Computed values

LAK ΔSCF on r2SCAN geometries gives an In atom (with a share of the trapped electrons; neighbours O at 2.10, 2.25, 2.42 and 2.45 Å; nearest metal Ga at 2.66 Å; 3.48 Å from the defect) at interstitial H (charge -1; as a hydroxyl; nearest metals Ga at 2.4 Å, Zn at 2.5 Å, Zn at 2.9 Å, Zn at 2.9 Å and Ga at 3.1 Å) in amorphous phase of InGaZnO₄ (3 K/ps quench) (remark: not checked against measurements; a learned potential made the glass; metals trap two of the electrons, and in HSE06 such forms are almost never as stable as charge +1; without the cell's charged background, about 0.2 eV higher per unit of positive charge) an In 3d core-level binding energy shift relative to the In average in the defect-free film of -0.41 eV.

HSE06 ΔSCF on r2SCAN geometries gives a Na atom occupying an In lattice site in bixbyite In₂O₃ [Ia-3, No. 206] (charge 0, on the In site with 6 O at 2.13 to 2.23 Å, atom: In with 5 O at 2.08 to 2.21 Å, 3.4 Å from the defect) (remark: such values missed their lab check, which had only other elements) an In 3d XPS chemical shift vs. the equivalent site in the defect-free crystal of 0.17 eV and an In 3d binding energy minus its site-averaged value in the defect-free lattice of 0.19 eV.

r2SCAN ΔSCF predicts that an In atom (neighbours O at 2.06, 2.08, 2.09, 2.09 and 2.38 Å; nearest metal In at 3.11 Å; 2.36 Å from the defect) at an O vacancy (charge +2; the missing O was bonded to 4 In; nearest metals In at 2.1 Å, In at 2.4 Å, In at 2.6 Å, In at 2.6 Å and Zn at 3.4 Å) in amorphous indium gallium zinc oxide with an atomic ratio of In:Ga:Zn = 10:1:1 (remark: not checked against measurements; a learned potential made the glass; without the cell's charged background, about 0.2 eV higher per unit of positive charge) has an In 3d core-level binding energy shift relative to the In average in the defect-free film of 0.29 eV.

r2SCAN ΔSCF gives an In atom (with a share of the trapped electrons; neighbours O at 2.11, 2.16, 2.16, 2.25 and 2.27 Å; nearest metal In at 2.82 Å; 3.74 Å from the defect) at an O vacancy holding one H (charge -1; as H on metal; the missing O was bonded to 1 In and 3 Zn; nearest metals Zn at 1.8 Å, Zn at 2.1 Å, In at 2.2 Å, Zn at 2.4 Å and Zn at 3.3 Å) in amorphous oxide of In and Zn in the atomic ratio 1:1 (remark: not checked against measurements; a learned potential made the glass; it may ionize in a larger cell; metals trap two of the electrons, and in HSE06 such forms are almost never as stable as charge +1; without the cell's charged background, about 0.2 eV higher per unit of positive charge) an In 3d core-level binding energy shift relative to the In average in the defect-free film of -0.52 eV.

LAK ΔSCF on r2SCAN geometries gives an In atom (neighbours O at 2.09, 2.13, 2.30 and 2.34 Å; H at 1.74 Å; nearest metal Ga at 3.07 Å; 1.74 Å from the defect) at interstitial H (charge -1; as H on metal; nearest metals In at 1.7 Å, Ga at 2.9 Å, In at 3.0 Å, In at 3.4 Å and In at 3.4 Å) in amorphous indium gallium zinc oxide with an atomic ratio of In:Ga:Zn = 3:1:2 (remark: not checked against measurements; a learned potential made the glass; usually not the lowest form at this charge; without the cell's charged background, about 0.2 eV higher per unit of positive charge) an In 3d core-level binding energy shift relative to the In average in the defect-free film of -0.04 eV.

LAK ΔSCF on r2SCAN geometries gives an In atom (neighbours O at 2.01, 2.03, 2.12, 2.17 and 2.57 Å; nearest metal Ga at 3.05 Å; 2.51 Å from the defect) at an O vacancy (charge +2; the missing O was bonded to 2 In and 1 Ga; nearest metals Ga at 2.2 Å, In at 2.5 Å, In at 2.6 Å, Ga at 3.1 Å and In at 3.4 Å) in amorphous indium gallium zinc oxide with an atomic ratio of In:Ga:Zn = 1:4:1 (remark: not checked against measurements; a learned potential made the glass; without the cell's charged background, about 0.2 eV higher per unit of positive charge) an In 3d core-level binding energy shift relative to the In average in the defect-free film of 0.24 eV.

r2SCAN ΔSCF predicts that an In atom (neighbours O at 2.06, 2.14, 2.19, 2.28, 2.30 and 2.42 Å; nearest metal Zn at 3.03 Å) in amorphous indium gallium zinc oxide with an atomic ratio of In:Ga:Zn = 2:1:1 (quenched, defect-free, sample ID 4) (remark: not checked against measurements; a learned potential made the glass) has an In 3d core-level binding energy shift relative to the In average in the defect-free film of 0.18 eV.

HSE06 ΔSCF on r2SCAN geometries gives a metal with a share of the trapped electrons at an O vacancy (charge 0) in amorphous indium gallium zinc oxide with an atomic ratio of In:Ga:Zn = 3:1:1 (remark: not checked against measurements; a learned potential made the glass; some sites may ionize in a larger cell; some sites include a lasting rearrangement of the glass) an average In 3d binding energy shift for 20 sites occupied by In, with respect to the In average in the defect-free film of -0.33 eV, a min. ΔBE(In 3d) (20 In sites, vs. mean In BE of the defect-free film) of -0.93 eV, a highest In 3d core-level shift among 20 In sites, relative to the mean In 3d binding energy of the defect-free film of 0.06 eV, an In 3d ΔBE spread (1σ over the 20 selected sites that are In) of 0.29 eV, an average In 3d binding energy shift of the 15 In atoms coordinated by 4 O, with respect to the In average in the defect-free film of -0.32 eV and an average In 3d binding energy shift of the 3 In atoms coordinated by 5 O, with respect to the In average in the defect-free film of -0.55 eV.